Formula & Case & Functional & Remark & Thermodynamic transition level ε(+2/+1) relative to the valence band maximum of amorphous InGaZnO$_4$ [eV] \\
\hline
near-interfacial V_O in model 2 of an amorphous SiO$_2$/InGaZnO$_4$ bilayer, both layers amorphous & 3.4 Å into the amorphous InGaZnO4 from interface 2 & hybrid DFT (HSE06) & one site in one model; a metastable level; the glass itself may hold the carrier; includes a wider rearrangement of the stack; a lower structure may be missing; this method missed its lab check & 2.45 \\